bare Ru(0001), surface Ru atom (bonded to H and 9 Ru; level with the adsorbate-free surface's top heavy atom; one of 2 alike) beside the adsorbed product of the step EtSH → SEt* + H* (EtSH dissociates at a bond to H), coverage 0.99 per nm²; r²SCAN+rVV10 (remark: the product may have lower forms); d_Ru-H: 1.92 Å; shortest Ru–Ru bond length: 2.57 Å; d<sub>max</sub>(Ru–Ru): 2.74 Å